First-principles data

crystal  symmetry  system  theory  result
Ge<sub>7</sub>Mn<sub>4</sub>O<sub>4</sub>S<sub>24</sub>SnSr<sub>8</sub>  Cm, monoclinic  -  DFT-r2SCAN  computed band gap 2.35 eV
Sm<sub>5</sub>TlGa<sub>2</sub> intermetallic  I4/mcm, tetragonal  (001) slab  DFT-r2SCAN  surface energy 0.97 J/m²
ruthenium germanide RuGe  Pm-3m, cubic  -  DFT-r2SCAN  density 10.58 g/cm³; cohesive energy 5.29 eV/atom; states at Fermi level 0.182 per eV per atom
Ca2InOsO6  P21/c  -  DFT-HSE06  computed band gap 2.36 eV